DFT results

Task: estimate the GGA-PBEsol result for the band of the O-H stretch of OH bonded to Hf (the 3rd highest in wavenumber of 3 such; one mode per cell) at the reacting site before the step Hf-O-H* + SiMe3(NMe2) → Hf-O-SiMe3* + HNMe2 (earlier: HfCl4 binds at O-H and loses Cl as HCl, then H2O replaces the grafted group's Cl with OH, releasing HCl (three times)) on α-cristobalite SiO2(101) slab bearing 4.9 single silanols (≡Si-OH) per square nanometer of surface (1.6 nm² cell) (remark: not checked against measurements; rough, from few k-points).
Answer: IIR per cell (in-plane, x + y) 44 km/mol